{"compound": "GaN (P63mc) at a doping level of 2.7×10²¹ cm⁻³ (6.25% substitution of N by Bi)", "system": "periodic array of neutral dopants, at the undoped r2SCAN lattice, no spin-orbit coupling", "method": "LAK on r²SCAN geometries", "remark": "not checked against measurements; the doped cell is a semimetal", "calculated mean energy of the third-lowest impurity band in the gap (above the valence band edge) [eV]": 2.14, "calculated bottom of the third-lowest impurity band in the gap (above the valence band edge) [eV]": 1.28, "calculated top of the third-lowest impurity band in the gap (above the valence band edge) [eV]": 2.79, "filling of the third-lowest impurity band in the gap [%]": 100, "share on Bi of the third-lowest impurity band in the gap [%]": 38, "share on Bi's neighbors of the third-lowest impurity band in the gap [%]": 25}